rhombohedral Br6 Hg2 K1 Na1 (R-3), (11-20) slab, film thickness 3.6 Å; DFT (LDA) (remark: doubtful: it includes the strain energy of another functional's geometry); γ_surf 0.26 J m-2
YZr5Ti6Ir6 (Cm), middle pair; DFT-HSE06 (remark: doubtful: it includes the strain energy of another functional's geometry); E_int of the pair (< 0 for attraction) 0.000 eV